Calculated properties

Compound & Case & Theory & Remark & Result \\
\hline
α-quartz SiO$_{2}$(0001) (9.7 geminal silanols per nm²) with 6.3 OH per nm² replaced by F & one impact of a neutral 25 eV Ar atom, incident along the normal, on a line that passes 0.42 Å from F at the top and 1.70 Å from H 0.1 Å below the top, slab at 0 K & r2SCAN molecular dynamics & not checked against measurements; one trajectory, not a mean & angle of emergence of the backscattered Ar from the normal 29 degrees; angle between the incident and final velocities of the scattered Ar 151 degrees \\
hydroxylated monoclinic HfO2(001), with 7.6 bridging OH per nm², after adding 7.6 HF per nm² & one impact of a neutral 25 eV Ar atom, incident along the normal, aimed at a point 0.1 Å from the highest Hf atom, on a line that passes 0.70 Å from F at the top and 1.99 Å from H at the top, slab at 0 K & r2SCAN molecular dynamics & not checked against measurements; one trajectory, not a mean & angle of emergence of the backscattered Ar from the normal 17 degrees; angle between the incident and final velocities of the scattered Ar 163 degrees; exit angle of the HF ejected from the front (from the normal) 36 degrees; exit angle of the H2O ejected from the front (from the normal) 11 degrees \\